Calculated properties

Crystal; Symmetry; Functional; E_form [eV per atom]
LaInZnTeSe₂; Pm, No. 6; r²SCAN; -1.16
BAl₆As₆Sb; R3m, No. 160; r²SCAN; -0.37